Formula; Symmetry; System; Method; Remark; Vacancy-induced change in total magnetic moment [μ_B]
wurtzite-stannite Cu2HgGeS4; -; V_S^× defect; HSE06; -; 0.00
Cu1 In1 S4 Si1; I-4; V_S^× defect; r2SCAN; -; 0.00
SmScO3; Pnma; neutral O vacancy; r2SCAN; 4f moments left out; 0.00
Al2 O6 Sr3; R3c; V_O^× defect; r2SCAN; -; 0.00
Pt2 Rb1 S3; R-3m; V_S^× defect; HSE06; -; 0.00
La3 N3 Ni2 Si2; I4/mmm; V_N^× defect; r2SCAN; -; 0.98
Li1 O12 P3 Sb2; P2_1/c; V_Sb^× defect; r2SCAN+rVV10; -; 1
Ag2 In2 S5 Zn1; Cm; V_In^× defect; r2SCAN; -; 2.05
Rh6 Ti5 V1; Immm; v_Rh^× defect; LDA; -; 0.00
Fe3 Ni2; P4/mmm; V_Fe^× defect; r2SCAN; -; -2.08
Mn1 O4 Sn1 Zn1; P4_122; V_Mn^× defect; r2SCAN+U; -; 3
Ga1 La1 Te2; P2_1/m; V_Ga^× defect; r2SCAN+rVV10; -; 0.00
AgReO4 scheelite; -; V_O^× defect; HSE06; -; 0.00
Ag2InGaTe4; I-4; neutral Ag vacancy; r2SCAN+rVV10; -; 0.00
Cu2ZnSiSe4; Pmn21; neutral Cu vacancy; PBEsol; -; 0.00
CNGS (Ca3Ga3NbSi2O14); -; V_O^× defect; HSE06; -; 0.00